## LaCo3Pd2 (Cmmm)
HISS results
calculated band gap Eg: 0.00 eV

## monoclinic InGaS₂Te (#9)
DD-RSH-CAM results
calculated band gap Eg: 2.73 eV